According to DFT (r2SCAN), the (100) surface of TaMo3 (P4/nmm) (9.5 Å film) has an average DOS within approximately ±0.2 eV of the Fermi level of 0.867 states/eV per atom.

According to HSE12s, Sc2SbTe (P63/mmc) has an average DOS within approximately ±0.2 eV of the Fermi level of 0.490 states/eV per atom.

At the r²SCAN+rVV10 level, the Ni3Sn2 (10-11) surface (R-3m) (8.8 Å thick layer) shows an average DOS within approximately ±0.2 eV of the Fermi level of 0.700 states/eV per atom.

According to DFT-PBEsol, the (10-10) surface of Mg6AuBi2 (P-62m) (6.6 Å film) (remark: doubtful) has an average DOS within approximately ±0.2 eV of the Fermi level of 0.214 states/eV per atom.

At the HSEsol level, a thin (10-11)-oriented layer of Ti4Mo3 (roughly 11 Å in thickness, a {433} face of the cubic parent, outermost titanium substituted with tantalum) shows an average DOS within approximately ±0.2 eV of the Fermi level of 0.937 states/eV per atom.

According to DFT (r2SCAN), the Zr2GaN (11-20) surface (R3m) (4.8 Å thick layer) has an average DOS within approximately ±0.2 eV of the Fermi level of 0.635 states/eV per atom.

At the HSE06+D3(BJ) level, a nanosheet of Zr2TiSnTe8 (P2/m) (layer number N = 1) shows an average DOS within approximately ±0.2 eV of the Fermi level of 0.198 states/eV per atom.

At the HISS level, the IrPtGe2 (010) surface (P2_1/m) (7.4 Å thick layer) shows an average DOS within approximately ±0.2 eV of the Fermi level of 0.344 states/eV per atom.

At the DFT (r2SCAN) level, the IrCoGe4 (101) surface (P4/mmm) (6.6 Å thick layer) shows an average DOS within approximately ±0.2 eV of the Fermi level of 0.519 states/eV per atom.

At the DFT (r2SCAN) level, the YPt2Pd3 (0001) surface (R-3m) (14.0 Å thick layer) shows an average DOS within approximately ±0.2 eV of the Fermi level of 0.713 states/eV per atom.

At the DFT (r2SCAN) level, the (010) surface plane of orthogersdorffite (NiAsS) (11.2 Å thick layer) shows an average DOS within approximately ±0.2 eV of the Fermi level of 0.567 states/eV per atom.

According to DFT (r2SCAN), the Ti2TaSn (110) surface (P4/mmm) (9.6 Å thick layer) has an average DOS within approximately ±0.2 eV of the Fermi level of 1.047 states/eV per atom.

According to HSEsol, the (100) surface of SrAuCuGe2 (I-4m2) (10.9 Å film) (remark: doubtful) has an average DOS within approximately ±0.2 eV of the Fermi level of 0.393 states/eV per atom.

At the hybrid DFT (HSE06) level, a thin (10-11)-oriented layer of Y2C (~9 Å thick, outermost Y replaced by Sc) shows an average DOS within approximately ±0.2 eV of the Fermi level of 0.569 states/eV per atom.

According to DFT-PBEsol, a (10-10) film of Y3PTe2 (about 11 Å thick (on the ordered crystal's own axes)) has an average DOS within approximately ±0.2 eV of the Fermi level of 0.594 states/eV per atom.

According to hybrid DFT (HSE06), the PtAg3 (010) surface (C2/m) (5.7 Å thick layer) has an average DOS within approximately ±0.2 eV of the Fermi level of 0.190 states/eV per atom.